Task: estimate the transition-state theory on optB88-vdW//r2SCAN+rVV10 result for bis(ethylcyclopentadienyl)ruthenium adsorbed on a full inhibitor layer of 1,2,4-triazole (bound by triazole + OH* → C2H2N3* + H2O; 3.4 per nm²), less one molecule per cell, on amorphous SiO2 with 4.1 OH/nm² (surface cell area 1.45 nm²) (remark: not checked against measurements; one patch of a glass that a learned potential made; the slab has a lower form; with estimated vibrations).
Answer: Arrhenius E_des for intact molecular desorption at 250 °C 1.06 eV, log10 k_des (k_des in s⁻¹) for desorption of the intact molecule at 150 °C 5.6, log10 k_des (k_des in s⁻¹) for desorption of the intact molecule at 250 °C 8.0 and log10 k_des (k_des in s⁻¹) for desorption of the intact molecule at 350 °C 9.6

Task: estimate the transition-state theory on optB88-vdW//r2SCAN+rVV10 result for RuO4 adsorbed on a full inhibitor layer of butylamine (bound by BuNH2 → C4H10N* + ½ H2; 2.5 per nm²) on bare Ru(0001) (1.57 nm² cell) (remark: not checked against measurements; with estimated vibrations).
Answer: Arrhenius E_des for intact molecular desorption at 250 °C 4.57 eV, log10 k_des (k_des in s⁻¹) for desorption of the intact molecule at 150 °C -36.7, log10 k_des (k_des in s⁻¹) for desorption of the intact molecule at 250 °C -26.3 and log10 k_des (k_des in s⁻¹) for desorption of the intact molecule at 350 °C -19.2

Task: estimate the transition-state theory on r2SCAN+rVV10 result for MoOCl4 adsorbed on a full inhibitor layer of acetylacetone (enol) (bound by Hacac → C5H7O2* + ½ H2; 2.7 per nm²) on bare W(110) surface (surface cell area 1.48 nm²) (remark: not checked against measurements; each molecule is taken to wait as the bound ion; the adsorbed precursor is ionized, so this holds only at about one per cell; with estimated vibrations).
Answer: Arrhenius E_des for intact molecular desorption at 400 °C 1.67 eV, log10 of the prefactor of molecular desorption in s⁻¹ at 400 °C 16.6, log10 k_des (k_des in s⁻¹) for desorption of the intact molecule at 250 °C 0.5, log10 k_des (k_des in s⁻¹) for desorption of the intact molecule at 400 °C 4.1 and log10 k_des (k_des in s⁻¹) for desorption of the intact molecule at 550 °C 6.4

Task: estimate the transition-state theory on rev-vdW-DF2//r2SCAN+rVV10 result for MoF6 adsorbed on a full inhibitor layer of bis(dimethylamino)dimethylsilane (bound by SiMe2(NMe2)2 + H* → SiC4H12N* + C2H7N; 1.8 per nm²), less one molecule per cell, on amorphous Al2O3 with 7.2 OH per nm² (1.11 nm² cell) (remark: not checked against measurements; one patch of a glass that a learned potential made; the slab has a lower form; with estimated vibrations).
Answer: Arrhenius E_des for intact molecular desorption at 400 °C 0.80 eV, log10 k_des (k_des in s⁻¹) for desorption of the intact molecule at 250 °C 10.3, log10 k_des (k_des in s⁻¹) for desorption of the intact molecule at 400 °C 12.0 and log10 k_des (k_des in s⁻¹) for desorption of the intact molecule at 550 °C 13.1

Q: What does transition-state theory on HSE06-D3(BJ)//r2SCAN+rVV10 give for tricarbonyl(1,3-cyclohexadiene)ruthenium adsorbed on a full inhibitor layer of butanal (bound by butanal → C4H8O*; 0.9 per nm²) on amorphous Si3N4 with 4.3 NH2 and 4.3 NH per 100 Å² of surface (surface cell area 1.16 nm²) (remark: not checked against measurements; one patch of a glass that a learned potential made; the slab has a lower form; with estimated vibrations)?
A: The Arrhenius E_des for intact molecular desorption at 250 °C is 0.79 eV, the log10 k_des (k_des in s⁻¹) for desorption of the intact molecule at 150 °C is 8.6, the log10 k_des (k_des in s⁻¹) for desorption of the intact molecule at 250 °C is 10.5 and the log10 k_des (k_des in s⁻¹) for desorption of the intact molecule at 350 °C is 11.7.